Relaxed structures from a DFT study of Ti substituting for Ni at the Σ5 (210)[001] symmetric tilt grain boundary in fluorite NiSi2

They can include metastable forms and reference structures, such as a clean host or a free molecule. Learned potentials proposed many of the starting structures, and made any amorphous part.

A slab (84 Ni and 168 Si atoms), relaxed in r2SCAN with the first 42 atoms held:
252
Lattice="10.7722 0 0 5.3861 12.0437 0 0 0 38.74" pbc="T T F"
Si 4.012 5.509 17.195
Si 6.872 5.541 17.186
Si 9.374 5.605 17.165
Si 12.158 5.59 17.237
Si 12.091 11.531 17.195
Si 6.681 11.626 17.165
Si 9.465 11.612 17.237
Si 14.951 11.562 17.186
Ni 5.518 3.776 17.561
Ni 10.69 3.77 17.592
Ni 7.997 9.792 17.592
Ni 13.597 9.798 17.561
Si 9.658 1.778 18.172
Si 6.965 7.8 18.172
Si 6.601 1.78 18.279
Si 3.908 7.803 18.279
Si 2.777 2.06 18.673
Si 10.856 8.082 18.673
Si 12.164 4.05 19.293
Si 4.039 4.059 19.288
Ni 2.717 5.968 19.281
Si 9.471 10.072 19.293
Si 12.118 10.081 19.288
Ni 10.796 11.989 19.281
Si 9.286 4.133 19.361
Si 6.593 10.155 19.361
Si 6.804 3.947 19.474
Si 14.883 9.969 19.474
Ni 10.624 0.05 19.753
Ni 7.931 6.073 19.753
Si 1.223 1.742 20.458
Si 4.324 1.721 20.476
Ni 6.716 1.801 20.549
Si 9.167 1.834 20.487
Si 12.403 7.743 20.476
Ni 4.023 7.823 20.549
Si 9.302 7.764 20.458
Si 6.474 7.856 20.487
Ni 10.736 3.636 21.116
Ni 8.043 9.658 21.116
Ni 5.267 3.76 21.173
Ni 13.346 9.782 21.173
Si 6.731 7.753 6.504
Si 1.273 1.763 6.63
Si 9.665 1.848 6.555
Si 9.107 8.118 6.765
Ni 8.098 6.007 7.119
Ni 5.459 11.885 7.154
Si 7.018 10.105 7.45
Si 9.487 4.135 7.497
Si 4.327 3.97 7.557
Si 6.736 4.177 7.567
Si 12.165 10.232 7.643
Si 14.663 10.171 7.569
Ni 9.458 10.197 7.691
Ni 2.253 4.714 7.984
Ni 2.878 2.28 8.144
Ni 8.033 2.318 8.18
Ni 5.257 8.313 8.169
Ni 10.899 8.376 8.209
Si 4.12 0.391 8.566
Si 6.679 0.496 8.614
Si 3.912 6.375 8.615
Si 12.143 6.602 8.696
Si 9.418 0.528 8.755
Si 1.419 0.58 8.804
Si 6.677 6.566 8.766
Si 9.522 6.596 8.753
Ni 10.814 4.79 9.372
Ni 5.439 4.781 9.503
Ni 8.027 10.812 9.504
Ni 13.465 10.851 9.537
Si 1.45 3.052 9.766
Si 4.092 2.956 9.946
Si 6.752 2.96 9.932
Si 9.452 3.003 9.873
Si 6.689 8.982 9.876
Si 14.796 9.023 9.924
Si 9.45 9.056 9.865
Si 12.153 9.021 9.97
Ni 5.398 1.141 10.532
Ni 8.11 7.218 10.541
Ni 10.795 1.238 10.552
Ni 13.485 7.215 10.554
Si 4.047 5.428 11.15
Si 9.466 5.41 11.113
Si 12.144 5.419 11.138
Si 6.776 5.432 11.179
Si 9.438 11.432 11.159
Si 6.724 11.468 11.176
Si 12.118 11.452 11.205
Si 14.845 11.473 11.187
Ni 8.114 3.612 11.736
Ni 5.403 9.643 11.749
Ni 2.715 3.619 11.767
Ni 10.792 9.637 11.795
Si 1.361 1.846 12.321
Si 4.06 1.803 12.302
Si 6.755 1.8 12.295
Si 9.459 1.83 12.324
Si 4.057 7.835 12.312
Si 6.755 7.845 12.307
Si 12.141 7.828 12.327
Si 9.434 7.851 12.319
Ni 10.789 6.05 12.942
Ni 2.712 0.044 12.964
Ni 8.102 0.041 12.983
Ni 5.396 6.058 12.958
Si 6.748 4.253 13.512
Si 9.455 4.256 13.516
Si 6.761 10.282 13.523
Si 14.819 10.269 13.526
Si 4.055 4.25 13.566
Si 12.137 4.252 13.562
Si 9.436 10.277 13.57
Si 12.137 10.271 13.584
Ni 5.417 2.427 14.069
Ni 10.783 2.45 14.111
Ni 13.49 8.448 14.095
Ni 8.079 8.468 14.099
Si 4.065 6.667 14.749
Si 6.733 6.681 14.738
Si 9.455 6.706 14.739
Si 1.377 0.69 14.752
Si 4.042 0.678 14.775
Si 6.76 0.65 14.756
Si 9.433 0.667 14.752
Si 12.116 6.692 14.769
Ni 8.095 4.901 15.271
Ni 5.404 10.924 15.277
Ni 2.704 4.898 15.364
Ni 10.78 10.923 15.368
Si 4.082 3.057 15.935
Si 6.773 3.056 15.856
Si 9.422 3.098 15.859
Si 4.082 9.077 15.863
Si 6.728 9.117 15.858
Si 12.157 9.079 15.947
Si 12.11 3.09 15.957
Si 9.412 9.109 15.953
Ni 10.767 7.326 16.55
Ni 2.692 1.306 16.555
Ni 8.095 1.273 16.569
Ni 5.404 7.292 16.561
Si 12.157 5.449 21.507
Si 4.002 5.647 21.487
Si 9.464 11.471 21.508
Si 12.081 11.669 21.488
Si 9.383 5.471 21.585
Si 6.691 11.493 21.585
Si 6.712 5.463 21.666
Si 14.791 11.485 21.666
Ni 2.716 1.215 22.197
Ni 10.795 7.237 22.196
Ni 8.157 1.229 22.425
Ni 5.464 7.251 22.425
Si 1.356 3.011 22.843
Si 6.722 3.005 22.782
Si 9.435 9.033 22.843
Si 14.801 9.027 22.783
Si 4.016 3.032 22.877
Si 9.463 3.026 22.934
Si 6.77 9.048 22.934
Si 12.095 9.054 22.877
Ni 8.105 4.832 23.442
Ni 2.672 4.867 23.364
Ni 5.411 10.853 23.442
Ni 10.751 10.889 23.364
Si 1.389 0.596 24.017
Si 4.038 0.62 24.006
Si 9.468 6.618 24.016
Si 12.117 6.641 24.006
Si 6.737 0.591 24.079
Si 9.473 0.591 24.11
Si 4.043 6.613 24.078
Si 6.78 6.613 24.109
Ni 5.387 2.394 24.643
Ni 13.466 8.416 24.643
Ni 10.85 2.389 24.691
Ni 8.157 8.41 24.691
Si 4.048 4.213 25.195
Si 6.74 4.181 25.232
Si 9.46 4.191 25.241
Si 12.16 4.219 25.221
Si 6.767 10.213 25.241
Si 9.467 10.241 25.221
Si 12.128 10.235 25.195
Si 14.818 10.203 25.232
Ni 10.803 6.004 25.789
Ni 8.11 12.026 25.79
Ni 5.393 5.978 25.869
Ni 13.472 12 25.869
Si 4.072 1.769 26.445
Si 12.151 7.791 26.445
Si 1.395 1.757 26.468
Si 6.737 1.776 26.458
Si 9.444 1.756 26.452
Si 4.044 7.798 26.458
Si 6.751 7.778 26.452
Si 9.474 7.779 26.468
Ni 2.746 3.576 27.003
Ni 8.096 3.55 27.009
Ni 5.403 9.572 27.009
Ni 10.825 9.598 27.004
Si 9.424 5.381 27.587
Si 12.162 5.386 27.581
Si 6.731 11.402 27.587
Si 9.469 11.408 27.581
Si 6.748 5.339 27.677
Si 4.069 5.362 27.678
Si 12.148 11.384 27.678
Si 14.828 11.361 27.678
Ni 10.785 1.12 28.191
Ni 5.409 1.159 28.22
Ni 8.091 7.142 28.191
Ni 13.488 7.18 28.22
Si 1.337 2.936 28.802
Si 9.416 8.958 28.802
Si 4.051 2.943 28.889
Si 9.451 2.912 28.853
Si 6.758 8.934 28.853
Si 12.13 8.965 28.889
Si 6.77 2.966 28.96
Si 4.077 8.988 28.96
Ni 10.788 4.751 29.221
Ni 8.095 10.773 29.221
Ni 5.402 4.742 29.411
Ni 13.481 10.764 29.411
Si 3.985 0.49 29.996
Si 6.825 0.529 30.021
Si 12.064 6.511 29.996
Si 4.132 6.551 30.021
Si 9.498 0.49 30.105
Si 6.805 6.512 30.105
Si 1.238 0.382 30.212
Si 9.317 6.404 30.211
Ni 2.581 2.252 30.549
Ni 10.661 8.274 30.549
Ni 8.193 2.323 30.627
Ni 5.5 8.344 30.627
Si 9.596 4.099 31.179
Si 12.043 4.114 31.161
Si 6.904 10.121 31.179
Si 9.35 10.135 31.161
Si 4.048 4.039 31.254
Si 12.127 10.061 31.254
Ni 2.7 5.902 31.626
Ni 10.779 11.924 31.626
Si 6.529 1.871 32.075
Si 3.835 7.893 32.075
Si 4.156 1.774 32.237
Si 12.235 7.795 32.237

A slab (83 Ni, 168 Si and 1 Ti atoms), relaxed in r2SCAN with the first 42 atoms held:
252
Lattice="10.7722 0 0 5.3861 12.0437 0 0 0 38.74" pbc="T T F"
Si 4.012 5.509 17.195
Si 6.872 5.541 17.186
Si 9.374 5.605 17.165
Si 12.158 5.59 17.237
Si 12.091 11.531 17.195
Si 6.681 11.626 17.165
Si 9.465 11.612 17.237
Si 14.951 11.562 17.186
Ni 5.518 3.776 17.561
Ni 10.69 3.77 17.592
Ni 7.997 9.792 17.592
Ni 13.597 9.798 17.561
Si 9.658 1.778 18.172
Si 6.965 7.8 18.172
Si 6.601 1.78 18.279
Si 3.908 7.803 18.279
Si 2.777 2.06 18.673
Si 10.856 8.082 18.673
Si 12.164 4.05 19.293
Si 4.039 4.059 19.288
Ni 2.717 5.968 19.281
Si 9.471 10.072 19.293
Si 12.118 10.081 19.288
Ni 10.796 11.989 19.281
Si 9.286 4.133 19.361
Si 6.593 10.155 19.361
Si 6.804 3.947 19.474
Si 14.883 9.969 19.474
Ni 10.624 0.05 19.753
Ni 7.931 6.073 19.753
Si 1.223 1.742 20.458
Si 4.324 1.721 20.476
Ni 6.716 1.801 20.549
Si 9.167 1.834 20.487
Si 12.403 7.743 20.476
Ni 4.023 7.823 20.549
Si 9.302 7.764 20.458
Si 6.474 7.856 20.487
Ni 10.736 3.636 21.116
Ni 8.043 9.658 21.116
Ni 5.267 3.76 21.173
Ni 13.346 9.782 21.173
Si 9.478 1.627 6.467
Si 6.796 7.802 6.536
Ti 8.195 5.755 6.634
Si 9.225 8.074 6.712
Si 1.034 2.089 6.803
Ni 5.436 11.946 7.14
Si 10.019 3.953 7.347
Si 6.414 4.129 7.519
Si 7.021 10.162 7.469
Si 12.145 10.219 7.639
Si 14.698 10.201 7.562
Si 3.982 4.163 7.688
Ni 12.351 4.167 7.728
Ni 9.5 10.152 7.696
Ni 8.032 2.443 8.083
Ni 2.849 2.198 8.249
Ni 10.956 8.286 8.233
Ni 5.339 8.4 8.184
Si 4.147 0.357 8.579
Si 6.7 0.561 8.581
Si 12.224 6.422 8.576
Si 4.001 6.575 8.644
Si 6.767 6.513 8.671
Si 9.466 6.53 8.714
Si 1.421 0.512 8.806
Si 9.397 0.586 8.762
Ni 5.352 4.833 9.501
Ni 10.781 4.765 9.473
Ni 8.068 10.781 9.521
Ni 13.465 10.893 9.501
Si 9.478 9.004 9.845
Si 1.413 3 9.883
Si 6.738 3.012 9.883
Si 9.415 2.989 9.873
Si 6.718 8.999 9.906
Si 14.811 9.053 9.926
Si 4.074 2.97 9.976
Si 12.167 9.04 9.961
Ni 5.434 1.174 10.516
Ni 8.086 7.216 10.525
Ni 13.49 7.215 10.53
Ni 10.782 1.207 10.56
Si 9.436 5.422 11.131
Si 12.15 5.435 11.143
Si 4.03 5.445 11.193
Si 6.747 5.437 11.156
Si 6.734 11.447 11.176
Si 9.466 11.455 11.151
Si 12.119 11.454 11.194
Si 14.834 11.464 11.189
Ni 8.083 3.616 11.733
Ni 2.717 3.627 11.801
Ni 5.391 9.643 11.764
Ni 10.791 9.643 11.789
Si 1.354 1.84 12.325
Si 4.075 1.808 12.301
Si 6.752 1.804 12.3
Si 9.434 1.83 12.319
Si 4.053 7.831 12.306
Si 6.75 7.842 12.306
Si 12.139 7.829 12.305
Si 9.432 7.853 12.303
Ni 10.788 6.058 12.943
Ni 8.091 0.033 12.983
Ni 2.72 0.05 12.955
Ni 5.401 6.058 12.969
Si 6.739 4.25 13.513
Si 9.447 4.261 13.505
Si 6.763 10.289 13.519
Si 14.815 10.272 13.536
Si 4.058 4.25 13.585
Si 12.128 4.258 13.57
Si 9.44 10.28 13.568
Si 12.13 10.268 13.582
Ni 5.416 2.423 14.081
Ni 10.768 2.451 14.101
Ni 13.485 8.441 14.084
Ni 8.081 8.472 14.09
Si 1.377 0.693 14.747
Si 9.427 0.664 14.747
Si 6.734 6.687 14.739
Si 9.455 6.711 14.739
Si 6.756 0.649 14.76
Si 4.04 0.675 14.777
Si 4.064 6.668 14.754
Si 12.112 6.692 14.771
Ni 8.096 4.905 15.266
Ni 5.408 10.927 15.278
Ni 2.7 4.9 15.37
Ni 10.781 10.92 15.371
Si 4.079 3.056 15.941
Si 6.775 3.058 15.857
Si 9.418 3.101 15.858
Si 4.079 9.078 15.859
Si 6.731 9.116 15.855
Si 9.41 9.109 15.949
Si 12.156 9.076 15.945
Si 12.103 3.088 15.953
Ni 2.688 1.306 16.554
Ni 8.097 1.273 16.568
Ni 5.404 7.294 16.564
Ni 10.765 7.326 16.551
Si 12.157 5.449 21.507
Si 4.002 5.647 21.488
Si 9.464 11.471 21.507
Si 12.082 11.67 21.488
Si 9.384 5.472 21.585
Si 6.691 11.494 21.585
Si 6.712 5.464 21.666
Si 14.791 11.486 21.666
Ni 2.716 1.216 22.196
Ni 10.795 7.238 22.196
Ni 8.157 1.229 22.425
Ni 5.464 7.251 22.425
Si 1.356 3.012 22.842
Si 6.722 3.006 22.783
Si 9.435 9.034 22.842
Si 14.801 9.027 22.783
Si 4.016 3.033 22.877
Si 9.463 3.027 22.934
Si 6.77 9.049 22.934
Si 12.095 9.055 22.877
Ni 8.104 4.833 23.442
Ni 2.672 4.868 23.364
Ni 5.411 10.854 23.442
Ni 10.751 10.89 23.364
Si 1.389 0.597 24.016
Si 4.038 0.621 24.007
Si 9.468 6.619 24.016
Si 12.117 6.643 24.006
Si 6.736 0.592 24.079
Si 9.473 0.593 24.11
Si 4.043 6.614 24.079
Si 6.78 6.614 24.11
Ni 5.387 2.396 24.643
Ni 13.466 8.418 24.644
Ni 10.85 2.39 24.691
Ni 8.157 8.412 24.691
Si 4.048 4.215 25.195
Si 6.739 4.182 25.232
Si 9.46 4.193 25.241
Si 12.16 4.221 25.221
Si 6.767 10.215 25.241
Si 9.467 10.242 25.221
Si 12.127 10.236 25.195
Si 14.818 10.204 25.232
Ni 10.803 6.006 25.79
Ni 8.11 12.028 25.79
Ni 5.392 5.98 25.869
Ni 13.472 12.002 25.869
Si 4.072 1.771 26.446
Si 12.151 7.793 26.446
Si 1.395 1.759 26.468
Si 6.737 1.778 26.458
Si 9.443 1.758 26.452
Si 4.044 7.8 26.458
Si 6.75 7.78 26.452
Si 9.474 7.781 26.468
Ni 2.746 3.579 27.004
Ni 8.096 3.553 27.009
Ni 5.403 9.574 27.009
Ni 10.825 9.601 27.004
Si 9.423 5.383 27.587
Si 12.162 5.388 27.581
Si 6.73 11.405 27.587
Si 9.469 11.41 27.581
Si 6.748 5.341 27.678
Si 4.068 5.365 27.679
Si 12.148 11.387 27.679
Si 14.827 11.363 27.678
Ni 10.784 1.122 28.191
Ni 5.409 1.161 28.221
Ni 8.091 7.144 28.191
Ni 13.488 7.183 28.221
Si 1.337 2.938 28.802
Si 9.416 8.96 28.802
Si 4.051 2.946 28.889
Si 9.451 2.915 28.853
Si 6.758 8.937 28.853
Si 12.13 8.968 28.889
Si 6.77 2.969 28.961
Si 4.077 8.991 28.961
Ni 10.787 4.754 29.221
Ni 8.094 10.776 29.221
Ni 5.402 4.745 29.412
Ni 13.481 10.766 29.412
Si 3.985 0.492 29.996
Si 6.825 0.532 30.022
Si 12.064 6.514 29.996
Si 4.132 6.553 30.022
Si 9.498 0.493 30.105
Si 6.805 6.515 30.105
Si 1.238 0.385 30.212
Si 9.317 6.407 30.212
Ni 2.581 2.256 30.549
Ni 10.66 8.277 30.549
Ni 8.193 2.325 30.627
Ni 5.5 8.347 30.627
Si 9.596 4.102 31.179
Si 12.042 4.117 31.161
Si 6.903 10.124 31.179
Si 9.349 10.138 31.161
Si 4.047 4.042 31.254
Si 12.126 10.064 31.254
Ni 2.7 5.905 31.627
Ni 10.779 11.927 31.627
Si 6.528 1.874 32.075
Si 3.834 7.896 32.075
Si 4.155 1.777 32.237
Si 12.234 7.798 32.237
